Computed values

* gas-phase dissociation IrCp(CNMe) → Ir(CNMe) + Cp, CNMe: methyl isocyanide: PBE0-D3(BJ)//ωB97X-D3(BJ) (remark: not checked against measurements; a ground state's spin is unsure) bond dissociation energy at 0 K 3.17 eV
* anatase titanium dioxide, substitutional Au impurity at the Ti site: DD-RSH-CAM (remark: spin-orbit coupling matters here, and is left out; less sure for a partly filled d or f shell; a charge may not be stable) transition level ε(-2/-3) measured from the VBM 3.28 eV, transition level ε(-2/-3) measured down from the CBM 1.38 eV
* germanium, substitutional Sn dopant, neutral: r²SCAN + T-matrix and Boltzmann transport (remark: this method missed its lab check) defect density threshold for 10% suppression of κ_ph at T = 300 K 3.7e+19 per cm³, defect density threshold for 50% suppression of κ_ph at T = 300 K 9.4e+20 per cm³
* monoclinic HfO2 (space group P21/c), B on Hf's site, charge -1, C1 symmetry, local vibrational mode: the 3rd highest of 3, mostly of atoms other than the defect's B: r2SCAN (remark: its lab check passed, but had no case like this) isotopic shift Δν in the harmonic approximation (¹⁰B relative to ¹¹B at the B atom of the defect) 1.4 cm⁻¹
* the gas-phase reaction Bi(NEtMe)3 + H2O → Bi(NEtMe)2(OH) + HNEtMe: ωB97M-V//PBE0-D3(BJ) (remark: not checked against measurements) reaction enthalpy ΔH_r at T = 298 K -25.9 kJ/mol, ΔG_r at 298 K and 1 bar -39 kJ/mol, ΔG_r at 500 K and 1 bar -48 kJ/mol, ΔG_r at 700 K and 1 bar -58 kJ/mol
* N on O's site in amorphous In-Ga-Zn oxide (In:Ga:Zn = 3:1:2), at an O site originally bonded to Ga at 1.85 Å, Zn at 2.02 Å, Zn at 2.05 Å, In at 2.11 Å, Fermi level at the conduction band minimum, against ½N2 and ½O2: HSE06 (relaxed in HSE06) (remark: a learned potential made the glass; not checked against measurements, and a related check on crystals missed; one site in one model) E^f (q = 0) 4.89 eV, E^f (q = -1) 4.11 eV
* O vacancy near the amorphous HfO2/amorphous InGa3Zn2O8 interface, 2.0 Å into the amorphous HfO2 from interface 2, at a site bonded to 3 Hf: HISS (remark: one site in one model; not converged with the cell's size; a charge may be bound only by the small cell; a lower structure may be missing; the same calculation in HSE06 missed its lab check) effective Hubbard correlation energy U of the defect at charge +1 -0.02 eV
* beta-silicon nitride, H at an interstitial site, net spin 0 μB at charge +1 and 1 μB at charge 0, in a metastable form at charge 0: HISS (remark: one charge is never the lowest (negative U); such values missed their lab check) E(q = +1, R_eq of q = 0) − E(q = +1, R_eq of q = +1) 1.99 eV, Huang–Rhys factor in charge state +1, starting from the geometry of charge state 0 31, effective phonon frequency ħΩ for charge state +1 in the +1/0 configuration coordinate diagram 60 meV, effective phonon frequency ħΩ for charge state 0 in the +1/0 configuration coordinate diagram 54 meV, PL FWHM (0 K, hole capture, initial charge 0) 0.90 eV
* gas-phase dissociation GeCl3(NEt2) → GeCl2(NEt2) + Cl: PBE0-D3(BJ)//ωB97X-D3(BJ) (remark: not checked against measurements) bond dissociation energy at 0 K 3.68 eV
* MeNH2 adsorbed on bare α-Al2O3(0001), coverage 0.73 per nm², intact: r²SCAN+rVV10 surface deformation energy 0.30 eV, energy cost of distorting the adsorbate from its free geometry to its adsorbed geometry 0.03 eV, interaction energy (E_int) of the distorted fragments, adsorbate and surface -2.38 eV, nonlocal vdW term of the adsorption energy -0.19 eV
* beta-gallium oxide, complex formed by H at an interstitial site and the O self-interstitial, in its lowest form at each charge: DD-r²SCAN (remark: the pair may not be bound; the supercell may bias an open shell's anisotropy; not checked against measurements) biaxial strain coefficient of the formation energy ((001) plane, tensile strain positive) in charge state +2, Fermi energy at the valence-band maximum -184 meV/%, strain sensitivity of the charged-state formation energy at the VBM, q = +2, uniaxial tensile stress along [100], signed per unit tensile strain -41 meV/%
* Kr–Ag pair (neutral atoms, isolated), lowest electronic state found: scalar-relativistic r²SCAN energy of the HOMO with the atoms 0.7 Å apart -2.26 eV, energy of the HOMO with the atoms 0.8 Å apart -2.29 eV, energy of the HOMO with the atoms 0.9 Å apart -2.56 eV, energy of the HOMO with the atoms 1 Å apart -2.84 eV, energy of the HOMO with the atoms 1.1 Å apart -3.10 eV, energy of the HOMO with the atoms 1.2 Å apart -3.29 eV